With r2SCAN+D3(BJ), we obtain for W3S5Te (Cm) a volume of 19 Å³ per atom.